Calculated properties

NbRuWTe6 (P-1) by r2SCAN+rVV10 → ρ 8.03 g/cm3, decomposition energy (negative if stable) 27 meV/atom, cohesive energy (E_coh) 4.43 eV/atom, Fermi-level density of states 0.27 per eV per atom
CsInO2 (Pbca) by r²SCAN → ρ 5.50 g/cm3, decomposition energy (negative if stable) 3 meV/atom, cohesive energy (E_coh) 3.87 eV/atom
LaGa2P3 (Pm), non-spin-polarized by r2SCAN+rVV10 → ρ 4.55 g/cm3, cohesive energy (E_coh) 4.38 eV/atom, Fermi-level density of states 0.063 per eV per atom
Ca4P2Te (Pnma) by r²SCAN → ρ 2.96 g/cm3, cohesive energy (E_coh) 4.01 eV/atom
ReFeNi2 (P-1) by r²SCAN → ρ 12.46 g/cm3, decomposition energy (negative if stable) 78 meV/atom, cohesive energy (E_coh) 5.42 eV/atom, Fermi-level density of states 0.74 per eV per atom
CaTi2Te5 (P-1) by r²SCAN → ρ 5.41 g/cm3, decomposition energy (negative if stable) 48 meV/atom, cohesive energy (E_coh) 3.90 eV/atom, Fermi-level density of states 0.31 per eV per atom
Zn2Al2O5 (C2/m) by r²SCAN → ρ 5.16 g/cm3, decomposition energy (negative if stable) 104 meV/atom, cohesive energy (E_coh) 5.22 eV/atom
LaAuS (C2/m) by r2SCAN+rVV10 → ρ 8.24 g/cm3, decomposition energy (negative if stable) 206 meV/atom, cohesive energy (E_coh) 5.24 eV/atom, Fermi-level density of states 0.29 per eV per atom
YVCo3 (Pmmn) by r²SCAN → ρ 6.83 g/cm3, decomposition energy (negative if stable) 50 meV/atom, cohesive energy (E_coh) 4.69 eV/atom, Fermi-level density of states 0.46 per eV per atom
SiS2 (Pmc2_1), non-spin-polarized by r2SCAN+rVV10 → ρ 2.36 g/cm3, cohesive energy (E_coh) 4.36 eV/atom; vs expt.: SiS2 (Ibam): cohesive energy 4.21 eV per atom (heats of formation); SiS2 (orthorhombic, Ibam): density 2.02 g/cm³
Pt2SnVSe6 (P-1) by r2SCAN+rVV10 → ρ 8.00 g/cm3, decomposition energy (negative if stable) 159 meV/atom, cohesive energy (E_coh) 4.15 eV/atom, Fermi-level density of states 0.05 per eV per atom
HfMo2 (I4/mmm) by r²SCAN → ρ 11.87 g/cm3, cohesive energy (E_coh) 5.99 eV/atom, Fermi-level density of states 0.618 per eV per atom; vs expt.: HfMo2 (phase not stated): density 11.5 g/cm³ (approximate)